| Formula | Symmetry | System | Theory | Result |
|---|---|---|---|---|
| cubic Cu | Fm-3m | Ta-B pair (Ta on Cu's site and interstitial B), 108-site supercell, pair separation 4.14 Å, 1 common host neighbor, B coordinated by 6 Cu | DFT-r2SCAN | relaxation volume difference ΔΩ_rel (pair minus sum of isolated defects) 0.3 Å3; maximum host-atom displacement 0.25 Å; Ta Bader charge 1.16 e; minimum Ta-Cu distance 2.57 Å; off-centre shift of tantalum relative to its lattice site 0.03 Å; B Bader charge -0.25 e |
| cubic Al | Fm-3m | Ti-H pair (Ti on Al's site and interstitial H), separated by 1.79 Å, 4 host atoms adjacent to both, 5 Al around H, 108-site supercell | DFT-r2SCAN | relaxation volume difference ΔΩ_rel (pair minus sum of isolated defects) -1.8 Å3; maximum host-atom displacement 0.09 Å; Ti Bader charge 0.96 e; minimum Ti-Al distance 2.81 Å; off-centre shift of titanium relative to its lattice site 0.00 Å; H Bader charge -1.23 e |
| tetragonal CuAl2 | I4/mcm | Mo-O pair (Mo on Al's site and interstitial O), θ phase structure, 96-site supercell, 3.88 Å apart, sharing no host neighbours, O beside 4 Al | DFT-r2SCAN | relaxation volume difference ΔΩ_rel (pair minus sum of isolated defects) -0.3 Å3; maximum host-atom displacement 0.27 Å; Mo Bader charge -0.65 e; minimum Mo-Al distance 2.52 Å; off-centre shift of molybdenum relative to its lattice site 0.44 Å; O Bader charge -1.84 e |
| cubic Ag | Fm-3m | In-Zn pair (In on Ag's site and Zn on Ag's site), supercell of 108 sites, pair distance 5.03 Å, ideal sites 5.03 Å apart, 2 shared host neighbours | DFT-r2SCAN | relaxation volume difference ΔΩ_rel (pair minus sum of isolated defects) 1.0 Å3; maximum host-atom displacement 0.05 Å; In Bader charge 0.46 e; minimum In-Ag distance 2.92 Å; off-centre shift of indium relative to its lattice site 0.01 Å; Zn Bader charge 0.33 e |
| cubic Ir | Fm-3m | Ti-N pair (Ti on Ir's site and interstitial N), supercell: 108 sites, separation: 1.87 Å, shared host neighbors: none, Ir neighbors of N: 3 | DFT-r2SCAN | relaxation volume difference ΔΩ_rel (pair minus sum of isolated defects) -0.7 Å3; maximum host-atom displacement 0.24 Å; Ti Bader charge 1.64 e; minimum Ti-Ir distance 2.59 Å; off-centre shift of titanium relative to its lattice site 0.19 Å; N Bader charge -0.98 e |